With transition-state theory on optB88-vdW//r2SCAN+rVV10, we obtain for tris(cyclopentadienyl)lanthanum adsorbed on a full inhibitor layer of butanethiol (bound by BuSH + OH* → C4H9S* + H2O; 3.3 per nm²) on amorphous HfO2 with 6.7×10¹⁴ OH/cm² (supercell area 1.19 nm², p_gas = 10 Pa) (remark: not checked against measurements; one patch of a glass that a learned potential made; with estimated vibrations) a log10 of the fractional coverage of physisorbed or chemisorbed intact molecules in equilibrium with the gas at 250 °C, not counting reactions of -1.9.